compound	space group	system	theory	nearest-neighbour Nb–S distance, charge state 0 [Å]	off-center distance of the Nb dopant, charge state 0 [Å]	nearest-neighbour Nb–S distance, charge state -1 [Å]	off-center distance of the Nb dopant, charge state -1 [Å]
Zn4SeS3	P-43m	Nb on Zn's site, an ordered alloy	DD-RSH-CAM	2.40	0.35	2.46	0.51